DFT results

crystal & space group & system & functional & result \\
\hline
zinc blende CSi & - & cadmium at the carbon position & DD-RSH-CAM & nearest-neighbor Cd-Si distance (charge state +1) 2.35 angstrom; Cd displacement from the ideal lattice site, charge state +1 0.31 angstrom; nearest-neighbor Cd-Si distance (charge state 0) 2.31 angstrom; Cd displacement from the ideal lattice site, charge state 0 0.08 angstrom \\
GeSi3 & P-4m2, no. 115 & cadmium at the germanium position, alloy with ordered site occupancies & DD-RSH-CAM & nearest-neighbor Cd-Si distance (charge state 0) 2.49 angstrom; Cd displacement from the ideal lattice site, charge state 0 0.08 angstrom; nearest-neighbor Cd-Si distance (charge state -1) 2.49 angstrom; Cd displacement from the ideal lattice site, charge state -1 0.04 angstrom; nearest-neighbor Cd-Si distance (charge state -2) 2.49 angstrom; Cd displacement from the ideal lattice site, charge state -2 0.01 angstrom \\